{"compound": "Ti2Ta", "space_group": "I4/mmm", "system": "(001) surface", "method": "GGA-PBE", "work function Φ [eV]": 3.2}
{"compound": "Pd deposited on Rh(100) at 412 K and 0.02 ML/s", "method": "PBE barriers and bonds in kinetic Monte Carlo", "log₁₀(N_isl/cm⁻²)": 12.37, "proportion of seed left uncovered after 1 monolayers [%]": 13.6}
{"compound": "Er₂FeSi₂", "space_group": "C2/m, monoclinic", "system": "(201̄) facet", "method": "RPBE", "adsorption energy of atomic hydrogen at the GGA-RPBE level [eV]": -0.30, "CH₃ adsorption energy (RPBE) [eV]": 0.47, "RPBE adsorption energy difference ΔE_H − ΔE_CH₃ [eV]": -0.77}
{"compound": "ZnTe:P ([P] = 10^17 cm⁻³, growth temperature 900 °C, anion share 0.4)", "method": "HSE (33% exchange) defect energies with mass action", "log10 hole carrier concentration (cm-3)": 17.03, "chemical potential excess over saturation [eV]": -1.01}
{"compound": "SiO2: α-quartz with 1 N and 3 H added, in charge state +1, structure 67cb7a", "method": "PBEsol", "E − E_initial [eV]": -4.76}
{"compound": "NiPdO4", "space_group": "P2/m", "method": "r2SCAN+rVV10", "signed distance to the hull of all other phases (positive above) [meV per atom]": 51}
{"compound": "Si: the Si(001) surface with 2 P, 1 Si and 1 H added, structure 0c6df4", "method": "PBEsol", "E − E_initial [eV]": -1.24}
{"compound": "ThOsSi", "space_group": "Pnma, orthorhombic", "system": "(101) facet", "method": "RPBE", "DFT-RPBE adsorption energy E_ad of molecularly adsorbed N₂ [eV]": -0.52}
{"compound": "HfO(TeO₃)", "space_group": "P2₁/c, monoclinic", "method": "r2SCAN+D4", "crystal density [g/cc]": 8.03, "signed distance to the hull of all other phases (positive above) [meV per atom]": 43}
{"compound": "cubic antiperovskite Li₃OI", "method": "r²SCAN", "E_ST (hole) [eV]": 0.56, "hole polaron level depth (ε_pol − E_VBM) [eV]": 1.58}
{"compound": "BaAgSb", "space_group": "P4/nmm, tetragonal", "system": "(001) facet", "method": "r2SCAN+rVV10", "work function Φ [eV]": 2.0}
{"compound": "YAlSi₂", "space_group": "P3̄m1, trigonal", "system": "(101̄2) facet", "method": "PET-MAD (on structures that it relaxed, not DFT)", "E_a(H₂(g) dissociative adsorption, MLIP//MLIP) [eV]": 0.32, "MLIP activation barrier E_a for dissociation of adsorbed H₂ at MLIP-optimized geometries [eV]": 0.53}